DFT results

Q: What does PBEsol give for LuNbSi [P4/nmm, tetragonal] (lattice fixed to that of YNbSi)?
A: The mean NN distance is 2.800 Å and the average nearest-neighbor distance at the 13-coordinate Lu site is 3.281 Å.